First-principles data

crystal & system & functional & remark & E$_{a}$ relative to separately adsorbed reactants [eV] \\
\hline
reaction Ru(hfac)2(CO)2* + O* → Ru(CF3C(O)CC(CF3)O)(hfac)(CO)2* + OH* on Ru(0001) & hfac: hexafluoroacetylacetonate & RPBE//rev-vdW-DF2 & - & 1.65 \\
step in which adsorbed CH$_{3}$CH(CH)NC(CH$_{3}$)NCH(CH)CH$_{3}$ and adsorbed O react to give adsorbed CH$_{3}$CH(C)NC(CH$_{3}$)NCH(CH)CH$_{3}$ and adsorbed OH on Co(0001) & - & r2SCAN+rVV10//rev-vdW-DF2 & the same calculation in rev-vdW-DF2 missed its lab check; its magnetic state may differ from rev-vdW-DF2's & 1.63 \\